Q: What does ωB97X-D3(BJ) give for the transition state of the gas-phase ligand exchange RhF6 + AlCl3 → RhClF5 + AlCl2F (quartet path, step 1 of 2)?
A: The sum of atomic spin populations over the first reactant is 1.01.

Task: estimate the ωB97X-D3(BJ) result for the product adduct in the gas-phase ligand-exchange reaction of PtF₆ with AlCl₃ to give PtClF₅ and AlCl₂F (spin multiplicity 3).
Answer: sum of atomic spin populations over the first reactant 0.96